First-principles data

In₂TeSe in R3m by PBE+D3(BJ) -> elastic constant C44 11.04 GPa, Poisson's ratio (Hill average) 0.262
CuAu-ordered InGaSb2 in P-4m2, -2% biaxial strain in the (001) plane by PET-OMAD-S+D3(BJ) (machine-learned potential) -> energy relative to the unstrained cell 5.037 meV/atom, mean in-plane stress, positive in tension -1.307 GPa